Simulation summary

1. Al2LaO6Y (P4/mmm, tetragonal): DFT-PBE (remark: doubtful) hole mass (harmonic mean over directions) 0.863 m_e
2. Ga2InO6Sc (P-3m1, trigonal), -1% (10-10) biaxial strain: DFT-PBE volume 11.7 Å³ per atom
3. AuPt (P-6m2, hexagonal): PET-OMAD-S (machine-learned potential) (remark: without LO-TO splitting) highest zone-center phonon frequency 164 cm⁻¹
4. RbPbI2Br (P4/mmm), at 1.5 GPa: DFT-r2SCAN calculated smallest direct gap 1.436 eV
5. HfMnNi2O6 (R3, rhombohedral): PET-OMat-S (machine-learned potential) (remark: not the ground state) lowest optical phonon at the zone centre (negative if imaginary) 149.4 cm⁻¹
6. ordered In0.5Sc0.5N (P4/mmm, tetragonal): DFT-PBEsol mean electron effective mass 0.11 electron masses
7. SnSiC2 (P3m1), -2.25% biaxial strain in the (0001) plane, other dimensions held: PBEsol0 calculated band gap 3.05 eV
8. alpha-aluminum arsenate: DFT-r2SCAN density 3.335 g/cm³, mean distance to the nearest neighbour 1.693 Å, lattice constant a 5.036 Å, lattice constant c 11.28 Å, mean distance from the As site to its 4 nearest neighbours 1.683 Å [measured: density = 3.25 g/cm³, a = 5.04 Å (quartz type (C8))]
9. BiSbSe2Te, sheet: DFT-r2SCAN ionization potential 5.83 eV
10. Ti3Pd3GeSi2 (P-62m), -2.4% biaxial strain in the (0001) plane: PET-OMat-S (machine-learned potential) energy relative to the unstrained cell 11.21 meV/atom, mean in-plane stress, positive in tension -5.313 GPa
11. CoRhRu (P3m1, trigonal): MACE-MPA-0 (machine-learned potential) bulk modulus 266 GPa
12. AlInN2Zr4 (P-6m2, hexagonal), lattice parameters set to Ti4AlInN2 values: DFT-PBEsol density of states within about 0.2 eV of the Fermi level 0.331 states/eV per atom